Computed values

crystal; space group; system; functional; ∫(ρ↑ − ρ↓) dV over the atom's Voronoi cell [electrons]
monoclinic ZrO2; P21/c; La on Zr's site next to Ti on Zr's site, charge -2, spin 1/2, about C1 symmetry, nucleus: Ti with 7 O at 1.92 to 2.66 Å, part of the defect and with the most spin; PBEsol on HSE06 geometries; 0.763